| formula | case | functional | remark | result |
|---|---|---|---|---|
| amorphous In-Zn oxide (In:Zn = 1:2) | Zn atom (neighbours O at 1.95, 1.98 and 2.04 Å; H at 1.67 Å; nearest metal Zn at 2.71 Å; 1.67 Å from the defect) at an O vacancy holding one H (charge -1; as H on metal; the missing O was bonded to 4 Zn; nearest metals Zn at 1.6 Å, Zn at 1.6 Å, Zn at 1.8 Å, Zn at 2.1 Å and Zn at 3.3 Å) | HSE06 on r2SCAN geometries | such values missed their lab check; a learned potential made the glass; it may ionize in a larger cell; metals trap two of the electrons, and in HSE06 such forms are almost never as stable as charge +1 | quadrupole coupling C_Q of ⁶⁷Zn 22.0 MHz; field-gradient asymmetry η 0.75 |
| amorphous ternary oxide containing gallium and zinc in a mole ratio of 1 to 1 | Zn atom (bonded to 5 O; 3.32 Å from the defect) at interstitial H (charge -1; as a hydroxyl; nearest metals Zn at 2.5 Å, Zn at 2.6 Å, Zn at 3.0 Å, Ga at 3.0 Å and Zn at 3.2 Å) | LAK on r2SCAN geometries | such values missed their lab check; a learned potential made the glass; metals trap two of the electrons | quadrupole coupling C_Q of ⁶⁷Zn 12.0 MHz |
| amorphous ternary oxide containing indium and zinc in a mole ratio of 1 to 3 | Zn atom (bonded to 4 O; 3.78 Å from the defect) at interstitial H (charge +1; as a hydroxyl; nearest metals Zn at 2.2 Å, Zn at 2.5 Å, In at 2.7 Å, In at 2.8 Å and Zn at 2.8 Å) | r²SCAN | such values missed their lab check; a learned potential made the glass | quadrupole coupling C_Q of ⁶⁷Zn 15.3 MHz; field-gradient asymmetry η 0.32 |
| amorphous Ga-Zn oxide (Ga:Zn = 1:2) | Zn atom (bonded to 4 O at 1.84 to 2.24 Å), defect-free, quenched sample 7 | LAK on r2SCAN geometries | such values missed their lab check; a learned potential made the glass | quadrupole coupling C_Q of ⁶⁷Zn 43.3 MHz |